Relaxed structures from a DFT study of CoCl2 adsorbed on Si-terminated CoSi2(111) precovered with 5.4 CH3 per nm²

They can include metastable forms and reference structures, such as a clean host or a free molecule. Learned potentials proposed many of the starting structures, and made any amorphous part.

A slab (C6Cl2Co37H18Si72), relaxed in rev-vdW-DF2 with the first 54 atoms held:
135
Lattice="11.3475 0 0 -5.6737 9.8272 0 0 0 27.5" pbc="T T F"
Si 0 2.184 6
Si 3.783 2.184 6
Si 7.565 2.184 6
Si -1.891 5.46 6
Si 1.891 5.46 6
Si 5.674 5.46 6
Si -3.782 8.735 6
Si 0 8.735 6
Si 3.783 8.735 6
Co 1.891 1.092 6.772
Co 5.674 1.092 6.772
Co 9.456 1.092 6.772
Co 0 4.368 6.772
Co 3.783 4.368 6.772
Co 7.565 4.368 6.772
Co -1.891 7.643 6.772
Co 1.891 7.643 6.772
Co 5.674 7.643 6.772
Si 0 0 7.544
Si 3.783 0 7.544
Si 7.565 0 7.544
Si -1.891 3.276 7.544
Si 1.891 3.276 7.544
Si 5.674 3.276 7.544
Si -3.783 6.552 7.544
Si 0 6.552 7.544
Si 3.783 6.552 7.544
Si 1.891 1.092 9.088
Si 5.674 1.092 9.088
Si 9.456 1.092 9.088
Si 0 4.368 9.088
Si 3.783 4.368 9.088
Si 7.565 4.368 9.088
Si -1.891 7.643 9.088
Si 1.891 7.643 9.088
Si 5.674 7.643 9.088
Co 0 0 9.861
Co 3.783 0 9.861
Co 7.565 0 9.861
Co -1.891 3.276 9.861
Co 1.891 3.276 9.861
Co 5.674 3.276 9.861
Co -3.783 6.552 9.861
Co 0 6.552 9.861
Co 3.783 6.552 9.861
Si 0 2.184 10.633
Si 3.783 2.184 10.633
Si 7.565 2.184 10.633
Si -1.891 5.46 10.633
Si 1.891 5.46 10.633
Si 5.674 5.46 10.633
Si -3.782 8.735 10.633
Si 0 8.735 10.633
Si 3.783 8.735 10.633
Si -1.87 3.266 12.138
Si 1.919 3.257 12.145
Si 5.694 3.265 12.145
Si -3.763 6.546 12.138
Si 0.019 6.535 12.134
Si 3.814 6.524 12.136
Si -5.632 9.818 12.143
Si -1.872 9.819 12.144
Si 1.904 9.821 12.126
Co 0.031 2.168 13.024
Co 3.806 2.168 13.045
Co 7.594 2.164 13.022
Co -1.863 5.444 13.01
Co 1.924 5.438 13.022
Co 5.704 5.45 13.036
Co -3.758 8.724 13.046
Co 0.028 8.72 13.023
Co 3.819 8.716 12.956
Si 9.477 1.102 13.528
Si 0.008 4.361 13.53
Si 7.579 4.365 13.534
Si -1.884 7.631 13.531
Si 1.893 7.618 13.508
Si 1.901 1.094 13.585
Si 5.679 1.091 13.554
Si 3.794 4.359 13.562
Si 5.676 7.643 13.567
Si 3.056 9.143 15.043
Si -0.722 2.608 15.285
Si 6.884 2.621 15.302
Si -2.596 5.873 15.312
Si 1.151 5.864 15.27
Si 4.988 5.867 15.296
Si -4.49 9.128 15.298
Si -0.728 9.129 15.28
Si 3.077 2.587 15.358
Co -0.734 4.788 15.597
Co 3.049 4.81 15.641
Co 6.851 4.8 15.608
Co -2.621 8.06 15.604
Co 1.185 8.082 15.621
Co 8.727 1.45 15.66
Co 1.143 1.501 15.697
Co 4.977 1.508 15.656
Co 4.912 8.074 15.672
Si 3.048 6.935 16.549
Si 6.807 0.423 16.555
Si 10.669 0.435 16.639
Si 1.15 3.72 16.649
Si 8.729 3.699 16.642
Si -0.729 6.982 16.638
Si 3.064 0.405 16.658
Si 4.953 3.71 16.655
Si 6.834 6.973 16.654
Co 3.121 9.173 17.299
C 8.792 3.647 18.533
C 1.212 3.713 18.545
C -0.608 7.005 18.529
C 6.851 7.011 18.549
C 3.112 0.406 18.554
C 5 3.702 18.55
Cl 7.206 0.378 18.757
H 0.438 6.856 18.838
Cl 3.287 7.265 18.754
H 4.143 0.277 18.916
H 2.726 1.361 18.936
H 4.399 2.873 18.95
H 8.108 2.881 18.923
H -1.54 3.396 18.87
H 2.246 3.562 18.887
H 6.032 3.573 18.906
H 4.603 4.649 18.944
H 0.866 4.677 18.944
H -3.47 6.897 18.927
H -0.934 7.979 18.919
H 6.447 7.972 18.902
H 0.586 2.907 18.955
H 8.512 4.623 18.956
H -1.227 6.215 18.979
H 6.227 6.208 18.963
H -3.187 9.426 18.959

A slab (C6Cl2Co37H18Si72, net moment 1.7 μB), relaxed in rev-vdW-DF2 with the first 54 atoms held:
135
Lattice="11.3475 0 0 -5.6737 9.8272 0 0 0 27.5" pbc="T T F"
Si 0 2.184 6
Si 3.783 2.184 6
Si 7.565 2.184 6
Si -1.891 5.46 6
Si 1.891 5.46 6
Si 5.674 5.46 6
Si -3.782 8.735 6
Si 0 8.735 6
Si 3.783 8.735 6
Co 1.891 1.092 6.772
Co 5.674 1.092 6.772
Co 9.456 1.092 6.772
Co 0 4.368 6.772
Co 3.783 4.368 6.772
Co 7.565 4.368 6.772
Co -1.891 7.643 6.772
Co 1.891 7.643 6.772
Co 5.674 7.643 6.772
Si 0 0 7.544
Si 3.783 0 7.544
Si 7.565 0 7.544
Si -1.891 3.276 7.544
Si 1.891 3.276 7.544
Si 5.674 3.276 7.544
Si -3.783 6.552 7.544
Si 0 6.552 7.544
Si 3.783 6.552 7.544
Si 1.891 1.092 9.088
Si 5.674 1.092 9.088
Si 9.456 1.092 9.088
Si 0 4.368 9.088
Si 3.783 4.368 9.088
Si 7.565 4.368 9.088
Si -1.891 7.643 9.088
Si 1.891 7.643 9.088
Si 5.674 7.643 9.088
Co 0 0 9.861
Co 3.783 0 9.861
Co 7.565 0 9.861
Co -1.891 3.276 9.861
Co 1.891 3.276 9.861
Co 5.674 3.276 9.861
Co -3.783 6.552 9.861
Co 0 6.552 9.861
Co 3.783 6.552 9.861
Si 0 2.184 10.633
Si 3.783 2.184 10.633
Si 7.565 2.184 10.633
Si -1.891 5.46 10.633
Si 1.891 5.46 10.633
Si 5.674 5.46 10.633
Si -3.782 8.735 10.633
Si 0 8.735 10.633
Si 3.783 8.735 10.633
Si -1.872 3.268 12.139
Si 1.91 3.263 12.141
Si 5.702 3.263 12.142
Si -3.76 6.538 12.137
Si 0.019 6.533 12.136
Si 3.808 6.531 12.134
Si -5.644 9.82 12.136
Si 1.908 9.82 12.131
Si -1.871 9.814 12.151
Co 0.027 2.17 13.019
Co 3.808 2.172 13.018
Co 7.591 2.164 13.033
Co -1.864 5.448 13.023
Co 1.92 5.44 13.026
Co 5.709 5.446 13.022
Co -3.765 8.717 13.034
Co 0.026 8.719 13.025
Co 3.816 8.717 12.977
Si 1.895 1.094 13.548
Si 9.479 1.108 13.541
Si 0.004 4.356 13.539
Si 3.798 4.369 13.534
Si 7.58 4.364 13.543
Si -1.89 7.63 13.545
Si 1.892 7.621 13.521
Si 5.679 1.093 13.563
Si 5.671 7.635 13.551
Si 3.056 9.155 15.072
Si -0.703 2.587 15.32
Si 3.1 2.628 15.283
Si 6.888 2.607 15.31
Si -2.602 5.865 15.322
Si 1.148 5.865 15.277
Si 4.991 5.875 15.281
Si -4.525 9.121 15.269
Si -0.706 9.104 15.252
Co -0.734 4.783 15.608
Co 3.053 4.819 15.616
Co 6.84 4.788 15.613
Co -2.635 8.069 15.643
Co 1.19 8.075 15.639
Co 1.194 1.506 15.652
Co 4.963 1.491 15.693
Co 8.741 1.464 15.673
Co 4.906 8.078 15.658
Si 3.07 0.407 16.453
Si 6.814 0.431 16.578
Si 1.162 3.716 16.639
Si 4.949 3.712 16.644
Si 3.055 6.906 16.576
Si -0.727 6.974 16.645
Si 10.68 0.435 16.72
Si 8.729 3.694 16.657
Si 6.823 6.968 16.654
Co 3.029 9.093 17.349
C 4.923 3.64 18.534
C 1.212 3.725 18.536
C -0.693 7.058 18.534
C 10.975 0.456 18.619
C 8.754 3.662 18.555
C 6.873 6.961 18.55
H 0.621 0.018 18.804
Cl 7.105 0.378 18.802
Cl 3.097 7.077 18.815
H -0.601 8.11 18.846
H 9.24 2.746 18.918
H 1.773 2.856 18.91
H 5.742 3.006 18.902
H 3.976 3.193 18.868
H 0.194 3.687 18.949
H 1.702 4.642 18.896
H 7.428 6.085 18.915
H 0.168 6.506 18.936
H -3.979 7.869 18.923
H -0.372 1.492 18.982
H 7.73 3.671 18.951
H -2.053 4.532 18.953
H 5.011 4.645 18.972
H -1.618 6.647 18.961
H 5.851 6.922 18.954
H 4.567 9.712 19.212

A slab (C6Co36H18Si72), relaxed in rev-vdW-DF2 with the first 54 atoms held:
132
Lattice="11.3475 0 0 -5.6737 9.8272 0 0 0 27.5" pbc="T T F"
Si 0 2.184 6
Si 3.783 2.184 6
Si 7.565 2.184 6
Si -1.891 5.46 6
Si 1.891 5.46 6
Si 5.674 5.46 6
Si -3.782 8.735 6
Si 0 8.735 6
Si 3.783 8.735 6
Co 1.891 1.092 6.772
Co 5.674 1.092 6.772
Co 9.456 1.092 6.772
Co 0 4.368 6.772
Co 3.783 4.368 6.772
Co 7.565 4.368 6.772
Co -1.891 7.643 6.772
Co 1.891 7.643 6.772
Co 5.674 7.643 6.772
Si 0 0 7.544
Si 3.783 0 7.544
Si 7.565 0 7.544
Si -1.891 3.276 7.544
Si 1.891 3.276 7.544
Si 5.674 3.276 7.544
Si -3.783 6.552 7.544
Si 0 6.552 7.544
Si 3.783 6.552 7.544
Si 1.891 1.092 9.088
Si 5.674 1.092 9.088
Si 9.456 1.092 9.088
Si 0 4.368 9.088
Si 3.783 4.368 9.088
Si 7.565 4.368 9.088
Si -1.891 7.643 9.088
Si 1.891 7.643 9.088
Si 5.674 7.643 9.088
Co 0 0 9.861
Co 3.783 0 9.861
Co 7.565 0 9.861
Co -1.891 3.276 9.861
Co 1.891 3.276 9.861
Co 5.674 3.276 9.861
Co -3.783 6.552 9.861
Co 0 6.552 9.861
Co 3.783 6.552 9.861
Si 0 2.184 10.633
Si 3.783 2.184 10.633
Si 7.565 2.184 10.633
Si -1.891 5.46 10.633
Si 1.891 5.46 10.633
Si 5.674 5.46 10.633
Si -3.782 8.735 10.633
Si 0 8.735 10.633
Si 3.783 8.735 10.633
Si -1.867 3.263 12.135
Si 1.92 3.259 12.141
Si 5.687 3.27 12.139
Si -3.763 6.54 12.135
Si 0.022 6.538 12.135
Si 3.815 6.532 12.149
Si -5.64 9.808 12.149
Si -1.88 9.819 12.14
Si 1.904 9.82 12.143
Co 0.032 2.16 13.012
Co 3.805 2.171 13.033
Co 7.592 2.172 12.999
Co -1.853 5.437 13.007
Co 1.927 5.445 13.012
Co 5.706 5.45 13.043
Co -3.758 8.711 13.043
Co 0.023 8.72 13.001
Co 3.805 8.722 12.984
Si 5.679 1.091 13.531
Si 9.464 1.097 13.535
Si 0.017 4.358 13.518
Si 7.585 4.366 13.52
Si -1.88 7.627 13.521
Si 1.891 7.635 13.534
Si 1.906 1.085 13.566
Si 3.794 4.358 13.564
Si 5.674 7.643 13.58
Si 3.118 9.12 15.183
Si -0.673 2.604 15.259
Si 3.113 2.569 15.331
Si 6.906 2.602 15.258
Si 1.186 5.836 15.258
Si 5.009 5.842 15.291
Si -2.575 5.854 15.295
Si -4.447 9.114 15.292
Si -0.693 9.104 15.258
Co 5.008 1.482 15.643
Co -0.711 4.776 15.598
Co 6.875 4.775 15.607
Co -2.586 8.037 15.607
Co 1.181 1.486 15.675
Co 8.771 1.477 15.681
Co 3.078 4.784 15.671
Co 1.212 8.049 15.678
Co 4.972 8.044 15.745
Si 6.885 0.395 16.454
Si 10.669 0.4 16.483
Si 3.093 6.938 16.482
Si 3.095 0.387 16.634
Si 1.179 3.685 16.63
Si 4.993 3.68 16.634
Si 8.763 3.691 16.628
Si -0.707 6.946 16.627
Si 6.888 6.941 16.658
C 3.153 0.387 18.532
C 8.791 3.56 18.521
C 1.224 3.657 18.529
C 5.011 3.664 18.532
C -0.571 6.98 18.52
C 6.86 6.972 18.555
H 0.461 6.743 18.816
H 4.191 0.285 18.884
H 2.742 1.326 18.926
H 0.601 2.84 18.919
H 4.393 2.844 18.921
H 8.066 2.802 18.851
H -1.56 3.243 18.859
H 2.254 3.513 18.881
H 6.036 3.526 18.904
H 0.858 4.612 18.932
H 4.619 4.616 18.92
H 6.123 6.25 18.934
H -0.807 7.986 18.895
H 6.561 7.975 18.895
H -3.116 9.383 18.935
H 8.546 4.521 18.997
H -1.251 6.255 18.99
H -3.502 6.732 18.981
